Simulation summary

| crystal | symmetry | case | functional | E_vac − EF [eV] | experiment |
|---|---|---|---|---|---|
| YNiIn2 | Cmcm | (130) slab, nonmagnetic calculation | r2SCAN | 3.79 | - |
| tetragonal Fe2B | I4/mcm | (101) surface | RPBE | 4.04 | Fe2B (I4/mcm): work function = 3.3 eV |